ordered AlIn0.5Ga0.5O3 in R3 | HSE06@PBE | calculated band gap Eg: 4.9 eV
Ta3SbO10 in P4mm | DFT-PBE | calculated band gap Eg: 0.8 eV
RbCaInP2 in P-4m2, -2.4% biaxial strain in the (001) plane | DFT-PBEsol | calculated band gap Eg: 0.9 eV
spinel MnIn2O4 | DFT (LDA) (remark: doubtful: the gap is so narrow that the bands may be crossed or inverted) | calculated band gap Eg: 0.1 eV
ordered In0.25Ga0.5Al0.25Sb in P1, P1-ordered, unlike-pair fraction 80% | PBE+D3(BJ) | calculated band gap Eg: 0.0 eV
cubic diamond (C) | GW (G0W0 from PBE) | calculated band gap Eg: 5.5 eV; vs measured: band gap 5.4 eV (diamond, 298 K)
VW in Cmmm | DFT-PBE | calculated band gap Eg: 0.0 eV
BaAl4Si3 in P4/mmm | DFT-PBEsol | calculated band gap Eg: 0.0 eV
CdPbSSe in R3m, at the lattice parameters of CdHgSSe | DFT (LDA) (remark: doubtful: the gap is so narrow that the bands may be crossed or inverted) | calculated band gap Eg: 0.0 eV
Y2Se2Te in I-4m2, P = 6 GPa | DFT-HSE06 (remark: doubtful: the step to a band edge, which was taken from another method's bands, may not hold here) | calculated band gap Eg: 0.6 eV
ordered InGa0.5Al0.5O3 in P-6m2, (11-20)-plane biaxial strain: +2% | GW (G0W0 from PBE) | calculated band gap Eg: 3.2 eV
AgInOSe in Pmm2, P = 2 GPa | DFT (LDA) | calculated band gap Eg: 0.0 eV